When a Ba substitutional on Sr in trigonal ordered Sr₀.₅Ca₀.₅ZnSn (P3m1) (1-in-4 replacement) is calculated with r2SCAN, the density of electronic states g(E) within roughly 0.4 eV on either side of the Fermi level is 0.155 states/eV per atom.
We ran PET-MAD-S 1.6 (machine-learned potential) on Mg2ZrSc5Ru4 (I4/mmm) and found that its G_VRH is 47.11 GPa, its E_Hill is 117.0 GPa, its highest Gamma-point phonon wavenumber of the calculated cell is 313.4 cm^-1, its E_mix (ref. MgSc₃Ru₂ and MgZr₃Ru₂, both P4/mmm) is -42.01 meV atom⁻¹, its Poisson's ratio from the Hill-averaged bulk and shear moduli is 0.242 and its longitudinal wave velocity of the polycrystalline aggregate is 4.989 km/s.
When Sb substituting for O in AgNCO (P21/m) (1 in 8) is calculated with r2SCAN+rVV10 (remark: doubtful: differences from other cells or methods may come from unequal k-meshes, smearings or other settings), the largest atomic spin magnetic moment is 0.256 μB.
When a (1 1 0)-oriented surface of cubic HfTiMoCo (F4̄3m) (film thickness 6.6 Å) is calculated with HSE06, the calculated energy band gap is 0.00 eV.
When a (101̄0)-oriented surface of hexagonal IrAl₆Si₂ (P6̄2m) (film thickness 11.5 Å) is calculated with LDA (remark: doubtful: it includes the strain energy of another functional's geometry), the E_surf is 1.05 J m⁻².
We ran PBEsol on tetragonal YIrPtSi₂ (P4/nmm) and found that its c33 is 268.7 GPa, its c44 is 80.41 GPa, its Poisson's ratio from the Hill-averaged bulk and shear moduli is 0.312, its longitudinal wave velocity of the polycrystalline aggregate is 5.227 km/s, its shear sound speed (polycrystalline) is 2.733 km/s and its Debye temperature from elastic constants is 357.2 K.
We ran PBEsol on a (0 1 0)-oriented surface of orthorhombic CrMoAs₂ (Pmc2₁) (film thickness 18.7 Å) and found that its electron work function is 3.54 eV.
We ran vdW-DF2 on Ti3Nb2C2N3 (I4/mmm) and found that its density of electronic states g(E) within roughly 0.4 eV on either side of the Fermi level is 0.414 states/eV per atom.
When a two-dimensional crystal of ordered GaTe₀.₅S₀.₅ is calculated with r2SCAN, the a is 3.855 Å and the separation of the outermost nuclei along the surface normal is 4.742 Å.
We ran DD-r2SCANH on orthorhombic ordered Cs₂Cd₀.₅Hg₀.₅Te₂ (I222) and found that its calculated energy band gap is 3.00 eV.
We ran PBEsol on a (1 1 0)-oriented surface of monoclinic In₂V₂O₇ (C2/m) (film thickness 15.4 Å) and found that its magnetic moment per atom is 0.06 Bohr magnetons per atom.
We ran HSE06 on a (112̄0)-oriented surface of rhombohedral CsReF₆ (R3̄) (film thickness 8.0 Å) and found that its magnetic moment per atom is 0.25 Bohr magnetons per atom.